DFT results

At the PET-MAD-S 1.6 (machine-learned potential) level, ordered Mo2Sn0.5Ge0.5C (No. 187) shows a B0 of 186 GPa.
According to PBEsol, Sc2BiAsO6 (No. 160) has an average volume per atom of 14.5 A^3/atom.
At the PET-OMAD-S (machine-learned potential) level, chalcopyrite AgAlS2 (biaxial ε∥ = -1.2%, (001) plane) shows a lowest zone-center optical phonon frequency (negative if imaginary) of 33.43 cm⁻¹, an isotropic average of the lattice thermal conductivity tensor at room temperature of 1.129 W m-1 K-1, a basal-plane (⊥ c) lattice thermal conductivity at room temperature of 1.121 W m-1 K-1, a lattice contribution to the c-axis thermal conductivity at room temperature of 1.144 W m-1 K-1 and a Tr(κL)/3 at room temperature with zero isotopic mass variance of 1.133 W m-1 K-1.
At the LDA level, Y2Pd2Ge (No. 71) shows a near-Fermi-level density of states (DOS, window half-width ≈ 0.2 eV) of 0.649 states/eV per atom.
According to r2SCAN, CaPb2WO6 (No. 12) (remark: without LO-TO splitting) has a top zone-centre optical mode of 805 cm⁻¹.
At the DD-PBE0 level, InAl2PAs2 (No. 156) (+2% strain applied along the [0001] axis) shows a calculated E_gap of 1.31 eV.
At the vdW-DF3-opt1 level, YIn2ScO6 (No. 1) shows an average volume per atom of 13.2 A^3/atom.
At the BEEF-vdW level, Sc4In2AlN7 (No. 160) shows an electron effective mass of 0.50 mₑ.
At the LDA level, KYSSe (No. 160) shows a calculated E_gap of 1.81 eV.
At the PBEsol level, ordered MgS0.25Se0.5Te0.25 (No. 115) (-1.6% strain applied along the [110] axis) shows a lowest zone-center optical phonon frequency (negative if imaginary) of 45.89 cm⁻¹, a one-third of the trace of the high-frequency dielectric tensor of 4.919 and a directionally averaged long-wavelength refractive index of 2.218.
According to r2SCAN+D3(BJ)-ATM, In2Ga2AlAs5 (Imm2) has an electron effective mass of 0.06 mₑ.
According to HSE06, NbPd4 (No. 87) (-1.5% (001) biaxial strain, out-of-plane dimension fixed) (remark: without LO-TO splitting) has a top zone-centre optical mode of 218 cm⁻¹.
According to PBE0, Mn3V2O8 (No. 2) (with the lattice vectors of Zn3V2O8) has a magnetization M of 1.15 Bohr magnetons per atom.
At the r2SCAN+rVV10 level, Pt2CoAl (No. 123) shows a near-Fermi-level density of states (DOS, window half-width ≈ 0.2 eV) of 0.458 states/eV per atom, a Fermi-surface average of vF of 3.545 10⁵ m/s, a spin polarisation in the vicinity of the Fermi level of -56.36 % and a largest local spin magnetic moment μ_spin of 1.984 μ_B.
According to r2SCAN, CsYIn2Cl6 (No. 146) has a formation energy from the elements of -1.90 eV per atom.
At the HSE06 level, Rb2MnSnS4 (No. 121) shows an electron effective mass of 0.44 mₑ.